Simulation summary

At the HSE level, a (100) slab of SrAu3Sn2 [C2/m, #12] (8.3 Å film) (remark: doubtful: it includes the strain energy of another functional's geometry) shows a surface energy of 0.5 J/m².
According to GGA-PBEsol, a (100) slab of KO3I [P2_1/m, #11] (8.3 Å film) has a surface energy of 0.3 J/m².
According to MACE-MPA-0 (machine-learned potential), a (110) slab of NbMo4Cr [P4/mmm, #123] (8.8 Å film) has a surface energy of 2.6 J/m².
At the DFT-LDA level, the (10-10) surface of Ru3Ir [P63/mmc] (9.3 Å film) (remark: doubtful: it includes the strain energy of another functional's geometry) shows a surface energy of 3.5 J/m².